Calculated properties

With B3LYP-D4/C-PCM, we obtain for the aqueous cleavage of the Si-O bond of Si(OH)3-OPO(OH)2 (a cluster model of phosphosilicate glass) by HF2⁻ with NH4⁺ (3 further explicit waters, etchant at 1 mol/L, its parts already together, associative path) (remark: this method missed its lab check) a free energy difference at 25 °C between the two points that fix the ωB97M-V barrier (upper minus lower) of 43.9 kJ mol⁻¹.